Calculated properties

Task: estimate the r2SCAN meta-GGA result for monoclinic ZnN2H4Te [P2_1].
Answer: ΔHf -0.23 eV/atom

Task: estimate the MACE-MPA-0 (machine-learned potential) result for trigonal CaTiO2Te [P3m1].
Answer: ΔHf -2.33 eV/atom

Q: What does DFT-LDA give for rhombohedral ordered Ga0.5Al0.5P0.5Sb0.5 [R3m]?
A: The ΔHf is -0.24 eV/atom.

Task: estimate the rev-vdW-DF2 result for GeSb2Te4 [I-4m2] (remark: doubtful: it includes the strain energy of another functional's geometry).
Answer: ΔHf -0.01 eV/atom
In experiments on GeSb2Te4 (layered tetradymite-like, R-3m), the formation enthalpy is -79.14 kJ/mol (298 K, silver-saturated, extrapolated from 455-505 K, EMF of galvanic cells).

Q: What does rev-vdW-DF2 give for tetragonal SrBiS2F [P4/nmm]?
A: The ΔHf is -1.94 eV/atom.

Task: estimate the DFT-LDA result for InTaAs2Cl2 [Pm] (remark: doubtful: it includes the strain energy of another functional's geometry).
Answer: ΔHf -0.46 eV/atom

Task: estimate the DFT (PBE) result for a 2D sheet of ZnGeI4.
Answer: ΔHf -0.58 eV/atom

Task: estimate the r2SCAN meta-GGA result for NbNF [Cmmm] (remark: doubtful: it includes the strain energy of another functional's geometry).
Answer: ΔHf -1.69 eV/atom

Task: estimate the DFT-LDA result for monoclinic YSc2N3 [C2/m] (remark: doubtful: it includes the strain energy of another functional's geometry).
Answer: ΔHf -2.16 eV/atom

Q: What does LAK give for Ge3Se2Te [Immm] (remark: doubtful: it includes the strain energy of another functional's geometry)?
A: The ΔHf is 0.09 eV/atom.

Q: What does DFT-LDA give for cubic PtAu [Pm-3m]?
A: The ΔHf is 0.12 eV/atom.

Q: What does PBE+D3(BJ) give for cubic tungsten triselenide [Pm-3m]?
A: The ΔHf is 0.30 eV/atom.